| compound | space group | system | theory | result |
|---|---|---|---|---|
| tetragonal NiAu₃ | P4/mmm, #123 | - | r²SCAN | calculated density 17.16 g/cm^3; decomposition energy ΔE_d (compound minus competing phases) 54 meV atom⁻¹; cohesive energy per atom 3.68 eV/atom; Fermi-level density of states 0.20 per eV per atom |
| hexagonal Hf₃V₂Ge₃ | P6₃/mcm, #193 | (101̄1) face | r²SCAN | work function 3.75 eV |
| rhombohedral CdInAsS | R3m, #160 | - | r2SCAN with spin-orbit coupling | r2SCAN spin splitting at the valence band maximum 0.000 meV; r2SCAN k-linear spin-splitting coefficient at the VBM 0.02 eV Å; Rashba-like share of the spin pattern at the top of the valence band (r2SCAN meta-GGA) 0.00 %; r2SCAN spin splitting at the conduction band minimum 0.000 meV; coefficient of the k-linear term in the conduction-band-edge spin splitting calculated with r2SCAN 0.17 eV Å |
| rhombohedral K₄Au₇Ge₂ | R3̄m, #166 | - | r²SCAN | enthalpy of formation -0.37 eV/atom |
| tetragonal UMg₂Rh₅ | I4/mmm, #139 | - | r²SCAN | shear elastic modulus 75 GPa; modulus of elasticity in tension 195 GPa |
| tetragonal Zr₂N | P4₂/mnm, #136 | (310) face | r²SCAN | work function 3.75 eV |
| monoclinic HfTi₅C₃ | C2/m, #12 | - | r²SCAN | volume 13.9 A^3/atom |
| tetragonal Cu₂PdGa | P4/mmm, #123 | - | r2SCAN+rVV10 | bulk modulus B_0 168 GPa |
| Cs8Cd7FeIn8F48 | Cm | - | r²SCAN | shear elastic modulus 18 GPa; modulus of elasticity in tension 45 GPa |
| cubic Tb₃₂CuPo₃₁ | Pm3̄m, #221 | - | r2SCAN+rVV10 | volume 31.3 A^3/atom |
| orthorhombic MgCoNi | Amm2, #38 | - | r²SCAN | shear elastic modulus 57 GPa; modulus of elasticity in tension 149 GPa |
| Mn3Co4Si | R-3m | (01-15) surface | r²SCAN | work function 4.22 eV |
| Gd2W4O15 | P21/c | (010) surface | r2SCAN+U | energy of adsorption E_ad of H bound to an anion -0.21 eV |
| monoclinic ordered Sc₀.₂₅Ga₀.₇₅N | Cm, #8 | Al interstitial | the study of a defect (r2SCAN, against HSE06's band edges) | ΔH_f of the defect at E_F = E_VBM + E_g/2 in its most favorable growth limit 3.01 eV; energy to form the interstitial from its elemental reservoir at a mid-gap Fermi level 1.06 eV |
| hexagonal ThRu₃Si₂ | P6/mmm, #191 | - | GGA-PBEsol | bulk modulus B_0 212 GPa |
| orthorhombic Hf₂ZrN | Cmmm, #65 | (021) face | r²SCAN | work function 3.32 eV |